Relaxed structures from a DFT study of an ordered monolayer of the phosphonic acid C18H39O3P (R-PO(OH)2 → RPO3H* + ½ H2, R = octadecyl) on bare Nb(110)

They can include metastable forms, forms that only their symmetry keeps from distorting, and reference structures, such as a clean host or a free molecule. Many lattices were held, and may come from another functional. Learned potentials proposed many of the starting structures, and made any amorphous part.

A slab (36 C, 76 H, 28 Nb, 6 O and 2 P atoms), relaxed in rev-vdW-DF2 with the first 14 atoms held:
148
Lattice="-9.509 2.6895 0 -0.9509 -5.3791 0 0 0 54" pbc="T T F"
Nb -2.853 -4.034 1
Nb -9.509 -1.345 1
Nb -6.656 -1.345 1
Nb -3.804 -1.345 1
Nb -0.951 -1.345 1
Nb -7.607 1.345 1
Nb -4.754 1.345 1
Nb -7.607 -2.69 3.329
Nb -4.755 -2.69 3.329
Nb -1.902 -2.69 3.329
Nb -8.558 0 3.329
Nb -5.705 0 3.329
Nb -2.853 0 3.329
Nb 0 0 3.329
Nb -2.884 -4 5.64
Nb -9.518 -1.345 5.641
Nb -4.751 1.341 5.639
Nb -6.653 -1.373 5.653
Nb -0.991 -1.357 5.674
Nb -3.794 -1.348 5.699
Nb -7.614 1.325 5.688
Nb -1.027 -5.303 7.738
Nb -5.717 -0.044 7.769
Nb -7.621 -2.706 7.989
Nb -4.808 -2.725 7.975
Nb -8.555 -0.11 7.965
Nb -2.849 0.056 8.009
Nb -1.909 -2.711 8.097
O -8.243 1.875 9.43
O -3.524 -2.636 9.8
O -0.467 -2.549 9.89
H -5.81 -1.274 10.164
O -2.953 -0.2 10.24
P -9.152 1.269 10.55
P -3.711 -1.438 10.774
H -1.424 -0.125 10.759
O -5.253 -1.17 11.037
O -0.523 -0.298 11.215
H -7.615 -0.249 11.518
H -7.322 -3.532 11.772
C -8.159 0.633 11.899
H -2.074 -2.351 12.177
C -3.039 -1.857 12.389
C -7.188 1.663 12.495
H -8.655 -2.749 12.644
H -2.484 0.212 12.688
H -8.878 0.275 12.661
H -3.693 -2.62 12.845
C -2.835 -0.634 13.3
H -5.654 -3.199 13.682
H -3.806 -0.322 13.725
H -6.162 0.186 13.702
C -6.611 1.191 13.831
H -1.291 -4.761 13.943
H -1.108 -1.675 14.111
C -6.513 -3.223 14.381
H -6.925 -2.194 14.38
C -1.816 -0.882 14.422
H -7.433 1.073 14.565
C -1.959 -5.015 14.79
H -2.639 -4.15 14.912
H -2.326 -1.27 15.32
H -4.047 -2.733 15.533
H -8.82 -1.49 15.559
C -6.018 -3.56 15.789
H -4.707 0.771 15.818
H -9.196 1.884 16.043
C -1.149 -5.202 16.072
H -5.229 -1.576 16.144
H -0.568 -3.116 16.204
C -4.893 -2.628 16.239
C -9.616 -1.425 16.328
H -6.863 -3.507 16.503
H -0.895 0.127 16.931
H -2.332 -2.303 17.306
H -7.026 -0.78 17.25
C -4.385 -2.861 17.664
C -9 -1.528 17.723
H -3.382 -0.947 17.728
H -4.134 -3.932 17.801
H -8.168 0.472 17.752
H -8.648 -2.565 17.892
C -3.158 -2.005 17.98
C -7.841 -0.565 17.968
H -5.195 -2.643 18.387
H -9.791 -1.355 18.48
H -5.27 -0.04 18.946
H -0.613 -1.547 18.965
H -1.647 -0.167 19.348
C -2.662 -2.073 19.423
C -7.301 -0.637 19.396
H -6.338 1.301 19.372
H -7.037 -1.686 19.635
C -1.419 -1.21 19.647
C -6.085 0.255 19.636
H -2.437 -3.125 19.691
H -3.468 -1.751 20.111
H -8.107 -0.364 20.106
H -3.528 0.754 20.637
H -8.371 2.033 20.595
H -0.864 -4.669 20.98
H -5.524 -3.255 21.029
C -0.899 -1.215 21.083
C -5.577 0.208 21.077
C -4.343 1.078 21.315
C -9.177 2.361 21.281
H -0.657 -2.253 21.385
H -5.346 -0.841 21.351
H -1.704 -0.884 21.768
H -6.388 0.523 21.762
H -7.566 -2.457 22.248
H -2.747 -3.789 22.327
H -8.62 -1.091 22.628
H -3.794 -2.416 22.698
C -8.656 2.362 22.718
C -3.848 1.048 22.76
C -8.378 -2.131 22.927
C -3.566 -3.459 22.996
H -3.619 0.003 23.048
H -8.413 1.324 23.019
H -5.615 -4.007 23.434
H -10.415 -2.69 23.401
H -5.825 -1.577 23.923
H -1.022 -2.927 24.008
H -6.882 -0.212 24.294
C -3.073 -3.471 24.444
C -7.871 -2.136 24.37
H -2.075 -1.554 24.356
C -6.644 -1.252 24.595
H -2.841 -4.512 24.744
H -7.632 -3.176 24.668
C -1.844 -2.591 24.671
H -8.685 -1.812 25.046
H -3.891 -3.141 25.113
H -4.092 -0.661 25.616
H -8.802 0.682 25.684
C -6.149 -1.259 26.041
H -5.171 0.691 26.017
C -1.355 -2.58 26.119
H -0.358 -0.64 26.067
H -5.902 -2.296 26.336
C -4.934 -0.358 26.261
C -9.64 1.002 26.325
H -1.119 -3.615 26.431
H -6.972 -0.943 26.708
H -2.177 -2.244 26.778
H -4.586 -0.388 27.305
H -9.291 0.983 27.37

A slab (36 C, 76 H, 28 Nb, 6 O and 2 P atoms), relaxed in rev-vdW-DF2 with the first 14 atoms held:
148
Lattice="4.7545 10.7582 0 -3.8036 2.6895 0 0 0 54" pbc="T T F"
Nb -1.902 1.345 1
Nb -2.853 4.034 1
Nb 0 4.034 1
Nb -0.951 6.724 1
Nb 1.902 6.724 1
Nb 0.951 9.413 1
Nb 3.804 9.413 1
Nb 0 0 3.329
Nb -0.951 2.689 3.329
Nb -1.902 5.379 3.329
Nb 0.951 5.379 3.329
Nb 0 8.069 3.329
Nb 2.853 8.069 3.329
Nb 1.902 10.758 3.329
Nb -2.85 4.032 5.605
Nb -0.021 4.054 5.631
Nb 1.881 6.722 5.616
Nb -0.993 6.752 5.676
Nb 0.988 9.407 5.682
Nb 3.842 9.4 5.708
Nb 2.859 12.071 5.671
Nb -0.946 2.69 7.761
Nb 0.867 5.424 7.846
Nb 2.824 7.994 7.835
Nb -3.679 2.71 7.961
Nb -1.947 5.372 7.971
Nb 0.01 8.108 7.987
Nb 1.978 10.747 8.074
O 1.631 4.176 9.628
O 2.552 9.203 9.732
O 1.285 12.175 9.799
O -0.073 8.122 10.348
H 1.141 6.86 10.622
P 3.808 9.251 10.642
P -1.472 7.625 10.782
H 0.191 9.745 10.98
H 3.307 11.445 11.219
O 1.446 6.144 11.259
O 0.157 10.615 11.491
C 3.545 10.559 11.839
H -1.19 5.571 11.897
H -2.95 3.022 12.247
C -1.449 6.585 12.255
H 2.616 10.295 12.378
H 1.304 3.858 12.597
C -0.074 0.124 12.812
H -0.62 2.204 12.985
H 0.536 6.979 12.979
H -0.812 9.163 13.286
C -0.486 7.009 13.378
H 1.084 12.702 13.463
C -0.445 1.343 13.663
C -0.695 8.371 14.044
H -1.413 1.156 14.17
H -2.212 4.508 14.215
H -0.522 6.22 14.153
H 1.424 8.687 14.292
H 2.18 5.688 14.646
C 0.604 1.72 14.705
H 0.193 3.846 14.726
C 0.514 8.702 14.926
H 0.303 10.855 14.91
H -3.091 3.582 15.433
C 0.278 3.013 15.454
H 0.66 7.893 15.67
C 0.434 10.042 15.653
H -0.718 2.927 15.93
H 2.574 10.317 15.868
H -1.482 6.095 16.035
H -0.47 10.067 16.292
C 1.323 3.372 16.509
H 0.943 5.505 16.479
C 1.671 10.322 16.511
H 1.483 12.476 16.567
C 1.074 4.698 17.227
H 1.811 9.487 17.227
H -2.426 5.248 17.258
C 1.601 11.638 17.283
H -1.015 1.131 17.552
H -0.637 7.776 17.591
H 0.123 4.651 17.79
H 0.687 11.648 17.908
H 1.905 7.208 18.143
H -2.114 3.293 18.221
C 2.221 5.066 18.167
C 2.821 11.897 18.171
C -2.022 2.456 18.943
C 2.048 6.401 18.889
H -1.456 6.95 18.918
H 2.935 11.059 18.887
H 0.361 9.435 19.172
H 0.105 2.708 19.283
H -2.957 2.47 19.536
H 1.121 6.382 19.493
H 2.984 8.888 19.787
C -0.564 9.427 19.783
C -0.834 2.72 19.869
H -1.049 4.873 19.896
C 3.112 8.069 20.522
H -0.424 8.613 20.523
H -0.744 1.889 20.597
C -0.947 4.045 20.626
H 1.434 11.058 20.806
H 1.175 4.33 20.961
H 2.188 8.066 21.132
H -1.884 4.051 21.216
H 4.095 10.522 21.445
C 0.51 11.059 21.418
C 0.236 4.335 21.549
H -0.003 6.487 21.564
H 0.634 10.233 22.147
C 4.203 9.693 22.172
H 0.339 3.511 22.283
C 0.111 5.663 22.297
H -2.229 1.899 22.484
H 2.231 5.964 22.619
H 3.273 9.698 22.772
H -0.824 5.662 22.892
H 0.444 1.366 23.124
C 1.594 12.66 23.084
C 1.297 5.964 23.213
H 1.068 8.115 23.224
C -3.268 3.221 23.848
H 1.702 11.827 23.806
H 1.411 5.141 23.947
C 1.17 7.292 23.96
H -1.145 3.471 24.189
H 3.293 7.556 24.296
H -0.403 0.541 24.436
H 0.233 7.297 24.549
C -2.083 3.489 24.777
H -2.29 5.638 24.786
H 2.157 9.735 24.847
C 2.354 7.585 24.883
H -1.997 2.662 25.509
C -2.19 4.819 25.524
H 2.442 6.774 25.633
C 2.248 8.931 25.602
H -0.053 5.103 25.872
H 0.582 11.893 25.955
H 0.678 2.141 26.113
H 1.31 8.96 26.186
C -0.999 5.098 26.44
C 3.437 9.221 26.518
H -1.094 6.073 26.943
H 3.349 10.209 26.997
H -0.911 4.325 27.221
H 3.514 8.467 27.318

A slab (36 C, 76 H, 28 Nb, 6 O and 2 P atoms), relaxed in rev-vdW-DF2 with the first 14 atoms held:
148
Lattice="-9.509 2.6895 0 -0.9509 -5.3791 0 0 0 54" pbc="T T F"
Nb -2.853 -4.034 1
Nb -9.509 -1.345 1
Nb -6.656 -1.345 1
Nb -3.804 -1.345 1
Nb -0.951 -1.345 1
Nb -7.607 1.345 1
Nb -4.754 1.345 1
Nb -7.607 -2.69 3.329
Nb -4.755 -2.69 3.329
Nb -1.902 -2.69 3.329
Nb -8.558 0 3.329
Nb -5.705 0 3.329
Nb -2.853 0 3.329
Nb 0 0 3.329
Nb -5.668 -4.041 5.637
Nb -9.564 -1.34 5.647
Nb -6.645 -1.338 5.642
Nb -2.85 -4.025 5.655
Nb -3.774 -1.362 5.694
Nb -0.978 -1.351 5.695
Nb -7.64 1.352 5.651
Nb -7.646 -2.653 7.72
Nb -5.697 0.055 7.81
Nb -0.083 -0.013 7.939
Nb -8.533 -0.051 8.037
Nb -2.854 0.047 7.958
Nb -1.874 -2.787 8.149
Nb -4.745 -2.704 8.113
O -4.698 -2.262 10.225
O -3.144 -0.143 10.16
O -8.487 0.207 10.211
O -5.612 0.141 10.35
O -1.574 -2.675 10.351
O -0.408 -0.381 10.414
H -1.372 -0.094 10.443
H -6.548 -0.159 10.502
P -4.377 -0.855 10.724
P -9.806 0.721 10.798
H -2.562 0.525 12.433
H -7.497 1.263 12.389
C -4.205 -0.866 12.523
H -9.506 -2.732 12.638
C -9.594 0.751 12.598
H -3.627 -1.782 12.749
H -5.034 -4.1 12.87
H -9.468 -0.296 12.932
H -5.201 -0.993 12.986
C -3.469 0.376 13.044
C -8.372 1.609 12.971
H -1.009 -1.553 13.065
H -2.047 -4.289 14.149
H -6.891 -3.273 14.074
H -7.921 -1.875 14.398
C -3.055 0.278 14.515
C -8.007 1.605 14.456
H -3.236 -3.078 14.637
C -7.717 -2.916 14.722
H -2.691 -0.747 14.727
C -2.891 -4.11 14.846
H -7.816 0.567 14.793
H -8.857 1.972 15.063
H -3.925 0.433 15.182
H -5.191 -2.395 15.715
H -9.86 -0.916 15.815
H -6.217 -1.003 16.08
C -7.243 -2.908 16.176
H -1.403 -2.255 16.247
C -2.379 -4.188 16.281
C -5.997 -2.045 16.39
C -1.156 -3.303 16.513
H -1.169 0.141 16.524
H -6.078 1.433 16.498
H -8.059 -2.551 16.833
H -3.185 -3.907 16.986
H -3.441 -1.509 17.354
H -8.098 -0.113 17.461
C -5.485 -2.047 17.832
H -4.474 -0.133 17.751
C -0.627 -3.347 17.944
H -9.133 1.258 17.87
C -4.244 -1.178 18.042
H -5.259 -3.087 18.137
H -9.9 -1.706 18.217
C -8.899 0.212 18.154
H -6.292 -1.706 18.51
H -1.425 -3.03 18.643
H -1.679 -0.653 19.006
H -6.333 0.725 19.104
H -2.717 0.718 19.41
H -8.318 -3.281 19.506
C -3.722 -1.198 19.48
C -8.372 0.184 19.587
C -2.483 -0.328 19.695
H -3.49 -2.243 19.769
C -7.134 1.053 19.794
H -8.139 -0.861 19.873
H -4.526 -0.871 20.167
H -9.173 0.511 20.28
H -10.379 -2.493 20.665
H -5.519 -3.805 20.756
H -1.913 -3.815 21.064
C -1.962 -0.354 21.132
H -6.559 -2.433 21.151
C -6.611 1.03 21.229
C -1.677 -4.859 21.351
C -6.325 -3.477 21.441
H -1.728 -1.399 21.418
H -6.377 -0.014 21.518
H -2.767 -0.031 21.821
H -7.414 1.357 21.918
H -8.626 -1.643 22.326
H -3.767 -2.953 22.423
H -9.67 -0.275 22.72
C -1.161 -4.883 22.79
H -4.813 -1.582 22.806
C -5.813 -3.499 22.88
C -9.435 -1.318 23.01
C -4.579 -2.625 23.101
H -9.485 2.142 23.078
H -4.629 0.836 23.17
H -1.968 -4.559 23.475
H -6.622 -3.174 23.562
H -6.878 -0.781 24
H -2.029 -2.091 24.095
H -7.931 0.583 24.382
C -4.075 -2.639 24.544
C -8.924 -1.34 24.451
H -3.08 -0.72 24.455
H -8.685 -2.383 24.739
C -7.694 -0.459 24.676
H -3.839 -3.68 24.84
C -2.846 -1.758 24.765
H -9.734 -1.019 25.133
H -4.889 -2.313 25.221
H -5.137 0.13 25.686
H -0.286 -1.184 25.764
C -7.191 -0.474 26.12
H -6.217 1.478 26.104
C -2.347 -1.751 26.21
H -1.347 0.186 26.152
C -5.976 0.427 26.338
H -6.942 -1.513 26.408
C -1.12 -0.862 26.41
H -2.111 -2.787 26.519
H -8.012 -0.162 26.794
H -3.164 -1.415 26.875
H -5.621 0.39 27.38
H -0.765 -0.881 27.452

A slab (36 C, 76 H, 28 Nb, 6 O and 2 P atoms), relaxed in rev-vdW-DF2 with the first 14 atoms held:
148
Lattice="4.7545 10.7582 0 -3.8036 2.6895 0 0 0 54" pbc="T T F"
Nb -1.902 1.345 1
Nb -2.853 4.034 1
Nb 0 4.034 1
Nb -0.951 6.724 1
Nb 1.902 6.724 1
Nb 0.951 9.413 1
Nb 3.804 9.413 1
Nb 0 0 3.329
Nb -0.951 2.689 3.329
Nb -1.902 5.379 3.329
Nb 0.951 5.379 3.329
Nb 0 8.069 3.329
Nb 2.853 8.069 3.329
Nb 1.902 10.758 3.329
Nb -1.909 1.39 5.617
Nb -0.933 6.704 5.604
Nb 0.013 4.014 5.659
Nb -2.867 4.052 5.698
Nb 1.92 6.737 5.676
Nb 0.943 9.402 5.686
Nb 3.771 9.413 5.657
Nb 1.064 5.305 7.814
Nb 1.881 10.862 7.799
Nb -0.965 2.719 7.941
Nb -1.863 5.408 7.941
Nb -0.021 7.984 7.941
Nb 4.562 10.851 7.979
Nb 2.818 8.066 8.054
O -1.634 3.921 9.739
O 0.622 10.756 9.706
O 1.309 8.292 9.765
O -0.221 0.457 10.206
H 0.659 3.258 10.556
P 1.085 9.579 10.601
P -2.77 3.827 10.791
H 3.173 10.348 10.847
O 0.741 2.614 11.326
H 2.7 6.534 11.31
O 2.402 9.978 11.386
H -1.954 1.924 11.842
H 0.186 7.103 11.886
C -0.145 9.243 11.862
C -2.268 2.905 12.245
H -0.178 10.112 12.543
C 0.057 7.922 12.617
H -1.372 3.371 12.686
H 4.192 10.668 12.728
H 1.757 4.844 12.887
H 0.985 7.966 13.22
C -3.41 2.72 13.259
C -1.14 7.61 13.518
H 1.801 11.384 13.503
H -0.764 5.483 13.627
H 0.288 0.941 13.875
C 1.534 12.244 14.145
H 2.489 5.766 14.213
H 3.228 9.11 14.23
C -0.975 6.321 14.321
H 0.729 3.154 14.494
H 2.39 12.388 14.834
C 0.272 11.903 14.937
H -0.086 6.404 14.978
H 0.673 9.781 15.1
C -2.204 5.986 15.166
H -1.74 3.882 15.42
H 3.806 10.058 15.6
H 1.346 4.164 15.806
H 2.088 7.473 15.81
C 0.399 10.625 15.764
C -2.028 4.748 16.047
H -0.326 1.557 16.161
C 2.925 7.589 16.528
H 1.24 10.727 16.479
H -1.177 4.909 16.739
H -0.48 8.159 16.735
C 0.525 1.713 16.855
H -2.823 2.301 17.121
H 2.644 8.442 17.176
H 0.935 5.851 17.432
C -0.758 9.016 17.379
H 0.24 2.581 17.481
C -3.121 3.167 17.743
H 3.328 10.754 17.815
C 1.769 5.993 18.149
H 0.08 9.136 18.095
H -1.616 6.573 18.409
H -2.285 3.328 18.452
C 4.169 10.891 18.524
H 1.48 6.86 18.774
H 0.788 11.468 18.759
C 1.897 4.752 19.032
H -0.212 4.27 19.087
H -0.871 0.993 19.16
H 2.188 9.17 19.438
C 0.497 12.329 19.392
H -1.073 7.588 19.748
C 0.62 4.421 19.804
H -2.751 5.007 20.076
H 1.33 12.465 20.111
C 3.022 9.3 20.158
H 0.326 5.292 20.422
H -0.382 9.873 20.391
H -1.355 2.694 20.748
C 0.753 3.186 20.695
H 2.735 10.161 20.794
C 3.139 8.046 21.025
H 1.024 7.587 21.069
H -2.221 6.031 21.413
C -0.523 2.846 21.464
H -0.081 0.743 21.722
H 0.169 10.864 21.744
C 1.856 7.721 21.79
H -0.82 3.712 22.087
H 2.257 5.607 22.055
C -0.382 1.607 22.348
H 1.572 8.591 22.414
H 2.269 11.862 22.411
H -0.14 5.986 22.7
C 1.966 6.479 22.673
C -1.651 1.255 23.123
H 0.452 1.761 23.062
C 0.676 6.162 23.429
H 2.792 6.619 23.398
H 3.539 9.907 23.36
H -1.948 2.114 23.755
H 1.124 4.072 23.783
H 0.367 7.049 24.015
C 3.256 10.768 23.996
H 1.147 10.294 24.092
H -1.306 4.438 24.339
C 0.791 4.956 24.361
H 4.102 10.913 24.697
C 1.998 10.421 24.791
H 2.423 8.312 24.985
C -0.513 4.624 25.088
H 1.587 5.145 25.109
H 1.726 11.275 25.442
H -0.07 2.519 25.467
C 2.145 9.158 25.64
H -0.844 5.508 25.664
H 0.023 8.661 25.746
C -0.394 3.418 26.02
H 2.992 9.288 26.34
C 0.881 8.809 26.424
H -1.354 3.185 26.508
H 0.349 3.603 26.813
H 1.007 7.884 27.01
H 0.61 9.616 27.125
